First-principles data

At the SevenNet-0 (machine-learned potential) level, P on the S site (site 4 of 4) in NbWMo₂S₈ [#25] (substitution level 1/16) (remark: doubtful: it includes the strain energy of another functional's geometry) shows a substitutional energy of 0.8 eV.